{"compound": "m-HfO2", "system": "complex of substitutional La on the Hf site and H at an interstitial site, M_tot = 1 μ_B at q = -1, M_tot = 0 μ_B at q = -2, metastable state at q = -1", "method": "DD-r²SCAN", "remark": "one charge is never the lowest (negative U); such barriers missed their lab check, and real ones can be far lower", "classical capture barrier from the configuration-coordinate curves (electron capture at charge -1) [eV]": 0.38, "Marcus capture barrier (electron capture at charge -1) [eV]": 0.37}